Q: What does r²SCAN on r²SCAN+rVV10 geometries give for intact adsorbed HNEt2 on Ru(0001)-(2×2) with 0.25 ML of O in hcp sites (adsorbed at an areal density of 0.99/nm²)?
A: The work function with the adsorbate present is 4.13 eV.

Task: estimate the r²SCAN on r²SCAN+rVV10 geometries result for intact adsorbed GeCl4 on bare TiN(100) (coverage 0.86 per nm²) (remark: partly dissociated, with a bond stretched by over 18%).
Answer: work function with the adsorbate present 3.98 eV

Task: estimate the r²SCAN on r²SCAN+rVV10 geometries result for reacted Sn(NMe2)4 (split into C6H18N3Sn (on Al) and C2H6N (on Al)) on clean Al(111) (adsorbed at an areal density of 0.91/nm²) (remark: other products may be lower).
Answer: work function with the adsorbate present 3.52 eV

Task: estimate the r²SCAN on r²SCAN+rVV10 geometries result for reacted WCl5 (split into ClW (on Ta) and 4 × Cl (on Ta)) on clean Ta(110) (adsorbed at an areal density of 0.81/nm²) (remark: other products may be lower).
Answer: work function with the adsorbate present 4.93 eV